First-principles data

[DFT-PBEsol] Mo_Al at the Σ3 (111)[1-10] STGB in CsCl-type RhAl, one segregated atom for every 0.61 nm² of boundary (remark: not checked against measurements; the fracture surfaces are metastable): free-surface minus interface segregation energy per solute atom (Rice-Wang, negative = embrittling), with the most stable site on either fracture surface = -1.46 eV
[r2SCAN+rVV10] hydroxylated hexagonal-phase La2O3 (0001) (OH coverage = 10.0 nm⁻²), reaction O-H* + TaCl5 → O-TaCl4* + HCl (first ligand exchange), 1.20 nm² supercell (remark: this method missed its lab check on barriers; a higher saddle may lie on the way; other bonds change too; the saddle covers only a later part of the step; the saddle may be that of another motion): activation energy from the adsorbed state = 1.60 eV, overall reaction barrier, maximum energy rise from any state to a subsequent state, including product desorption = 1.88 eV
[r2SCAN+rVV10] F-terminated Si(100)-(2×1) (one F per dimer atom), N atom (in C9H17N2Zr; bonded to 2 C and Zr; one of 2 alike) of reacted ZrCp(NMe2)3 (split into C9H17FN2Zr (with F from the slab, on F) and C2H6N (on Si)), surface coverage 0.85 nm⁻² (remark: other products may be lower): distance from N to its nearest bonded C neighbour = 1.44 Å, max. N-C bond distance = 1.45 Å, interatomic distance between bonded N and Zr atoms = 2.05 Å, perpendicular height above the outermost heavy atom of the adsorbate-free substrate = 3.5 Å
[rev-vdW-DF2] a-InGaZnO4 (6.9 OH/nm²), band of the O-H stretch of hydrogen-bonded OH bonded to Ga and In (one mode per cell) at the reacting site before the step O-H* + O-AlMe2* → (O)2AlMe* + CH4 (earlier: AlMe3 monomer binds at O-H and loses Me as CH4), 1.2 nm² surface cell (remark: not checked against measurements; one small patch, and a learned potential made the glass): absolute IR intensity A per cell (E-field perpendicular to the surface) = 13 km/mol
[r2SCAN ΔSCF on r2SCAN+rVV10 geometries] (101) face of alpha-cristobalite SiO2 carrying 4.9 hydroxyls per square nanometre as single silanols, O atom (in C9H17N2O3Zr; bonded to C and O; accepting an H bond from O; one of 2 alike) of the adsorbed product of the step O-Zr(C5H5)(NMe2)2* + O3 → O-Zr(NMe2)2(C5H5O3)* (earlier: ZrCp(NMe2)3 binds at O-H and loses NMe2 as HNMe2), surface coverage 0.61 nm⁻² (remark: its lab check passed, but had no case like this; the product may have lower forms): initial-state part of BE(O 1s) − BE(substrate O 1s) = 2.34 eV
[r2SCAN+rVV10] HfSiO4 in non-crystalline form, reaction Hf-O + H2S → Hf-SH + H-O of one molecule with one Hf-O bond, precursor complex for attack at the Hf of one HfO6 unit, on a typical 2.02 Å bond whose leaving O is shared by 3 Hf at 113° and 147° to it (remark: a learned potential made the glass; other bonds change too): net charge on the attacked Hf by Bader partitioning = 2.64 e, leaving O Bader charge = -1.32 e, atoms-in-molecules (AIM) net charge of the molecule's sulfur = 0.06 e, partial charge (Bader) on the transferred H = 0.02 e
[r2SCAN+rVV10] otherwise clean Si(001)-2×1, reaction Br* + H* → HBr(g) (recombinative desorption) at facing atoms of two dimer rows (Si-Br and Ge-H), 2.36 nm² cell (remark: a state with two lone dangling bonds may have a lower, spin-polarized form): shift in the cell's dipole toward the vacuum after the step and purge of any gaseous product, referenced to the pre-step surface = 0.04 e Å
[DFT-r2SCAN] polar orthorhombic HfO2 (space group No. 29), Ta-on-Hf substitution next to H at an interstitial site, most favourable atomic arrangement for each defect charge (remark: not checked against measurements): relaxation volume of the defect with charge 0 = -0.9 Å³, biaxial strain coefficient of the formation energy, (001) plane, tensile strain positive, charge state q = 0 = 15 meV/%, slope of defect formation energy vs. axial tensile strain, uniaxial stress in the [100] direction, q = 0 = 25 meV/%
[DFT-HSE06] rutile TiO2, Ni-on-Ti substitution, spin state with total moment 2 μB for defect charge +2 and 1 μB for defect charge +1 (remark: the same atoms are lower as another defect; the spin is unsure; one charge is never the lowest (negative U); depends on the cell's size; the host also self-traps holes; from an extrapolated curve; such barriers missed their lab check, and real ones can be far lower): classical hole capture barrier at charge +1 from the configuration coordinate diagram = 0.12 eV, Marcus barrier for hole capture in charge state +1 = 0.11 eV
[ωB97M-V//r2SCAN+rVV10] β-Si3N4(0001) substrate with reactive-site densities of 6.0 NH2/nm² and 6.0 NH/nm², reaction N-H* + FeCp2 → N-Fe(C5H5)* + CpH (first ligand exchange), 1.50 nm² supercell (remark: not checked against measurements; its electronic state is in doubt): energy of the adsorbed products relative to the separated reactants, before desorption = 1.29 eV, energy required to desorb the gaseous product = -0.04 eV
[B2GP-PLYP-D3(BJ)//ωB97X-D3(BJ)] gas-phase dissociative ionization e⁻ + Zr(NMe2)3(OSiH3) → Zr(NMe2)3⁺ + SiH3O + 2 e⁻ (remark: not checked against measurements): Eth (thermochemical, 0 K) = 11.08 eV
[RPBE//rev-vdW-DF2] reaction Cu(acac)2(g) + 2 AlH3(N(CH3)3)(g) → Cu(s) + 2 AlH2(acac)(g) + 2 N(CH3)3(g) + H2(g), acac: acetylacetonate (remark: this method missed its lab check, putting depositions too far uphill): electronic contribution to the reaction energy = -3.46 eV, reaction Gibbs energy at 200 °C with all gaseous species at partial pressures of 1 bar = -4.88 eV, reaction Gibbs energy at 300 °C with all gaseous species at partial pressures of 1 bar = -5.15 eV, reaction Gibbs energy at 400 °C with all gaseous species at partial pressures of 1 bar = -5.42 eV
[binary-encounter-Bethe (BEB) theory on G0W0 levels//ωB97X-D3(BJ)] gaseous SiMe3(vinyl), name: vinyltrimethylsilane (remark: this method missed its lab check): maximum total electron ionization cross section σ_max = 18.5 Å²
[harmonic transition-state theory on rev-vdW-DF2] reaction Ru(dmpd)2* + O* → Ru(dmpd)* + CH3C(CH2)CHC(CH2)(CH3)O* on Ru(10-15) precovered with 5.9 O per nm², 1.69 nm² cell, dmpd: 2,4-dimethylpentadienyl (remark: this method missed its lab check on clean surfaces' barriers; the layer rearranges into a higher form than its reference, and a lower one may exist; the search may have missed a lower arrangement of the layer; DFT didn't follow the whole path; may be too fast, as any rise to the separated fragments isn't counted): common logarithm of the rate constant of the forward reaction in s⁻¹ per site, at 200 °C and unit coverages = -1.9, common logarithm of the rate constant of the forward reaction in s⁻¹ per site, at 300 °C and unit coverages = 1.0, common logarithm of the rate constant of the forward reaction in s⁻¹ per site, at 400 °C and unit coverages = 3.1
[r2SCAN+rVV10//rev-vdW-DF2] Rh(cod)Cp adsorbed on Rh(211) precovered with 7.9 NH per nm², 1.78 nm² cell, cod: 1,5-cyclooctadiene (remark: the same calculation in rev-vdW-DF2 missed its lab check on clean surfaces; the slab's lower magnetic state isn't used; it binds differently on the clean surface): adsorption energy difference from the bare surface (positive if weaker) = 2.48 eV
[DFT (LDA)] La-substituted ZnO in the rocksalt structure (cation-site occupancy: 4.17% La, 2.08% compensating vacancies), σ = 0, single SQS configuration, Zn45La2O48 (remark: not checked against measurements): cell parameter a = 4.265 Å